| formula | space group | case | functional | remark | result |
|---|---|---|---|---|---|
| ScCu2Sn3 | P6/mmm | on the lattice of ScCu2Al3 | PBEsol | - | lowest ω_opt(Γ) (< 0 if imaginary) -138.2 cm^-1 |
| ordered Ba0.5Sr0.5PdZn | P-3m1 | - | r2SCAN+SOC | doubtful | electronic density of states near the Fermi level (within about 0.2 eV) 0.466 states/eV per atom |
| Ir2LaBaGe2 | P4mm | - | HSE06 | doubtful: it relaxed to a cell whose proportions differ from the given one's by over 8%; without LO-TO splitting | ω_max(Γ) 238 cm^-1 |
| KIn4 | I4/mmm | - | BEEF-vdW | - | cell volume per atom 33.5 A^3/atom |